Computed values

compound  space group  system  method  remark  mass-weighted displacement ΔQ between the charge states (+1/0) [amu^½ Å]  largest displacement of an atom between the charge states (+1/0) [Å]
monoclinic HfO2  P2_1/c, no. 14  H_i-F_O associate, on the O site with 3 Hf neighbours at a mean 2.08 Å, net spin 1 μB at charge +1 and 0 μB at charge 0, in a metastable form at charge 0  HISS  one charge is never the lowest (negative U)  2.36  0.12